{"compound": "In3GaSe3S", "space_group": "P3m1", "system": "(0001) biaxial strain, ε = -1.5%", "method": "PBE+D3(BJ)", "cell length a [angstrom]": 3.859, "lattice parameter c [angstrom]": 16.55, "density [g cm⁻³]": 5.313, "average nearest-neighbor distance [angstrom]": 2.569, "distance from sulfur to the closest atom in its first coordination shell [angstrom]": 2.528, "largest S–ligand distance in the first coordination shell [angstrom]": 2.528}
{"compound": "TiCo", "space_group": "Pm-3m", "system": "+1.5% equibiaxial strain in (001), other strain components zero", "method": "DFT-r2SCAN", "net magnetic moment μ [Bohr magnetons per atom]": 0.4}
{"compound": "MoN", "space_group": "P63/mmc", "system": "-1% biaxial strain in the (0001) plane", "method": "rSCAN", "remark": "doubtful: it includes the strain energy of another functional's geometry", "strain energy per atom [meV/atom]": 10.43}
{"compound": "Ba2NbSnSe6", "space_group": "P4/mmm", "method": "SevenNet-l3i5 (machine-learned potential)", "lowest ω_opt(Γ) (< 0 if imaginary) [1/cm]": -138.4}
{"compound": "Nb2AlN3", "space_group": "P-6m2", "method": "DFT-PBEsol", "density [g cm⁻³]": 7.121, "average nearest-neighbor distance [angstrom]": 2.135, "cell length a [angstrom]": 2.925, "lattice parameter c [angstrom]": 16.04, "average Al-site bond length (6 nearest neighbors) [angstrom]": 2.089}
{"compound": "Co2GaAl", "space_group": "P4/mmm", "system": "+1% uniaxial strain along [110]", "method": "DFT (LDA)", "density of states N(E) averaged over approximately E_F ± 0.2 eV [states/eV per atom]": 0.527, "Fermi velocity averaged over the Fermi surface [10⁵ m/s]": 2.575}
{"compound": "LuScSi2O7", "space_group": "C2", "method": "DFT-r2SCAN", "volume per atom [A^3/atom]": 12}
{"compound": "HfZrN2", "space_group": "P-3m1", "system": "fixed HfMoN2 cell", "method": "WC", "density of states N(E) averaged over approximately E_F ± 0.2 eV [states/eV per atom]": 0.435, "Fermi velocity averaged over the Fermi surface [10⁵ m/s]": 4.713}
{"compound": "CdHgS2", "space_group": "P3m1", "method": "DFT-PBEsol", "volume per atom [A^3/atom]": 25}
{"compound": "sillimanite (Al2SiO5)", "system": "-1% [001] uniaxial strain", "method": "PET-MAD-S 1.6 (machine-learned potential)", "strain energy per atom [meV/atom]": 0.802, "uniaxial stress σ (positive in tension) [GPa]": -2.443}
{"compound": "Y3Ti3Al2C2", "space_group": "P4mm", "system": "(100) biaxial strain, ε = +1.5%", "method": "DFT-PBE", "density of states N(E) averaged over approximately E_F ± 0.2 eV [states/eV per atom]": 0.718, "strain energy per atom [meV/atom]": 5.146, "average in-plane stress (tensile positive) [GPa]": 2.871}
{"compound": "Sn2Ge2Se5S3", "system": "isolated sheet, biaxial strain ε_∥ = -1.2%", "method": "DFT-PBEsol", "remark": "doubtful", "IP [eV]": 5.9}
{"compound": "Hf2Sn2PI", "space_group": "P4mm", "method": "DFT-r2SCAN", "volume per atom [A^3/atom]": 23}
{"compound": "WMo3S8", "space_group": "Imm2", "system": "shear strain of +5.4% between the [100] and [001] directions", "method": "GFN1-xTB (tight binding)", "remark": "doubtful: it relaxed to a cell whose proportions differ from the given one's by over 8%", "hole effective mass m_h* harmonically averaged over directions [m0]": 0.960, "strain energy per atom [meV/atom]": 9.715, "stress in shear [GPa]": 3.275}
{"compound": "rutile SnO2", "space_group": "P42/mnm", "system": "+1% biaxial strain in the (110) plane", "measured": "SnO2 (P42/mnm): band gap = 3.5 eV (n-type electrode)", "method": "DFT (LDA)", "calculated bandgap [eV]": 0.8}
{"compound": "CuAlGeSe4", "space_group": "I-4", "system": "(100) biaxial strain, ε = -2%", "method": "PET-MAD-S 1.6 (machine-learned potential)", "volume per atom [A^3/atom]": 23}
{"compound": "forsterite (Mg2SiO4)", "system": "+1.5% [100] uniaxial strain", "method": "DFT-PBE", "conduction-band effective mass [m0]": 0.40}
{"compound": "SnTe", "system": "isolated sheet, uniaxial strain of +1.5% in the sheet plane, transverse to the shortest primitive vector", "method": "HSE06@PBE", "remark": "doubtful: the k-points may have missed a band edge, or a crossing of bands", "calculated bandgap [eV]": 0.7}
{"compound": "GeSiO4", "space_group": "Cmmm", "system": "-0.8% biaxial strain in the (001) plane", "method": "DFT-PBE", "largest Ge–ligand distance in the first coordination shell [angstrom]": 1.935, "lattice strain perpendicular to the (001) planes [%]": 0.464}
{"compound": "Ge4SSeTe2", "space_group": "P1", "method": "r2SCANh", "remark": "doubtful: it includes the strain energy of another functional's geometry", "energy measured from that of the Pm ordering with an unlike-pair fraction of 33% [meV/atom]": 2.159}
{"compound": "GaAlAs2", "space_group": "Cm", "system": "Cm order", "method": "PET-MAD-S 1.6 (machine-learned potential)", "volume per atom [A^3/atom]": 23}
{"compound": "Zr2CP", "space_group": "P4/mmm", "method": "DFT-PBEsol", "K_0 [GPa]": 179}
{"compound": "Sb2TeSe", "space_group": "R-3m", "method": "SevenNet-0 (machine-learned potential)", "remark": "doubtful: it relaxed to a cell whose proportions differ from the given one's by over 8%", "second-order elastic constant C44 [GPa]": 24.61, "ν_VRH": 0.416, "aggregate compressional wave velocity V_P [km s⁻¹]": 3.099, "polycrystalline shear wave velocity [km s⁻¹]": 1.175, "Θ_D (elastic) [K]": 129.0}
{"compound": "HfO2", "space_group": "P3121", "system": "+3% shear strain between [11-20] and [1-100]", "method": "DFT-PBEsol", "average nearest-neighbor distance [angstrom]": 1.935, "distance from oxygen to the closest atom in its first coordination shell [angstrom]": 1.932, "largest O–ligand distance in the first coordination shell [angstrom]": 1.940}